| Crystal | Space group | System | Method | Result |
|---|---|---|---|---|
| InGa3TeSe3 | P3m1 | -2.4% biaxial strain in the (0001) plane, other dimensions held | PBE+D3(BJ) | mean distance to the closest neighbouring atom 2.535 Å; shortest Se–X distance (X in the first shell) 2.487 Å; longest Se–neighbour distance in the first coordination sphere 2.615 Å |
| RbGaCrO4 | Imm2 | - | DFT-r2SCAN | magnetic moment 0.28 μ_B/atom |